Computed values

At the DFT-r2SCAN level, a regular Ge-Ge bond with added H and OH near the interface of GeO2 on Ge(001) (z = 1.1 Å into Ge, with z = 0 at interface 1) (remark: one site in one model; this method missed its lab check) shows a relaxed Ge-H bond length, charge 0 of 1.532 Å, a harmonic Ge–H stretching wavenumber in charge state 0 of 2126 1/cm, an anharmonic germanium-hydrogen stretching wavenumber, charge 0 of 2067 1/cm, a harmonic Ge–D stretching frequency, charge state 0 of 1514 1/cm and an anharmonic Ge-D stretch wavenumber at charge state 0 of 1484 1/cm.